Computed values

DFT (r2SCAN) predicts that LaGdUO6 in P-3m1 has a net moment of 0.00 μB/atom.
r2SCANh predicts that Ba₂₃HgMo₈O₄₈ in No. 2 has a net moment of 0.00 μB/atom.
hybrid DFT (HSE06) gives KBa4LaIn4O12 in Cmmm a net moment of 0.00 μB/atom.
r2SCAN+rVV10 predicts that Ge4Se3S in P-1 has a net moment of 0.00 μB/atom.
DFT (r2SCAN) predicts that Mg₁₅Ti₁₆RuO₄₈ in No. 1 has a net moment of 0.00 μB/atom.
r2SCAN+rVV10 gives Mg₃CH₃Br₅ in No. 157 a net moment of 0.00 μB/atom.
r2SCAN+U gives TiVO₄ in No. 10 (remark: the magnetic order is undecided) a net moment of 0.17 μB/atom.
r2SCAN+rVV10 predicts that Cs2Rb3Na2Ag8V5O20 in C2 has a net moment of 0.00 μB/atom.
DFT (r2SCAN) predicts that MnAuS₂ in No. 166 (remark: the magnetic order is undecided) has a net moment of 1.00 μB/atom.
r2SCAN+rVV10 predicts that Hf₃TiGe₇TcF₃₂ in No. 1 (remark: the magnetic order is undecided) has a net moment of 0.11 μB/atom.
DFT (r2SCAN) predicts that La3Bi2Ga3O12 in P1 has a net moment of 0.00 μB/atom.
DFT (r2SCAN) gives fcc Pb a net moment of 0.00 μB/atom.
r2SCAN+rVV10 predicts that TlPt2S3 in P-3m1 has a net moment of 0.00 μB/atom.
DFT (r2SCAN) predicts that Tl₄RhRu₃O₁₄ in No. 166 (remark: the magnetic order is undecided) has a net moment of 0.10 μB/atom.
DFT (r2SCAN) predicts that KCa2Ta3O10 in P-1 has a net moment of 0.00 μB/atom.
LAK predicts that Mg₁₀Zn₁₁Al₂Si₂₁P₄₄ in No. 5 has a net moment of 0.00 μB/atom.